DFT results

- Na<sub>4</sub>SnO<sub>3</sub> (space group Cc, monoclinic): r²SCAN (remark: without LO-TO splitting) highest phonon wavenumber at q = 0 (without LO–TO splitting) 597 cm-1
- BaCaSn (space group Pnma, orthorhombic), at 300 K: r²SCAN frequency at 50% cumulative lattice thermal conductivity for 100 nm grains 42 cm-1, frequency at 90% cumulative lattice thermal conductivity for 100 nm grains 77 cm-1
- Mg2Si2As3P (space group C2), at 600 K: r²SCAN phonon frequency at which cumulative κ<sub>lat</sub> reaches 50% of the total 48 cm-1, phonon frequency at which cumulative κ<sub>lat</sub> reaches 90% of the total 120 cm-1
- AgGaSiS<sub>4</sub> (space group I-4, tetragonal): r²SCAN Raman shift of the strongest line 292 cm-1, strongest Raman peak area as % of total spectral area 53, absolute Raman scattering efficiency of the strongest line 1300 ×10⁻⁹ per cm per sr, sum of the scattering efficiencies of all Raman lines 2400 ×10⁻⁹ per cm per sr, average high-frequency dielectric constant ε<sub>∞</sub> 5.46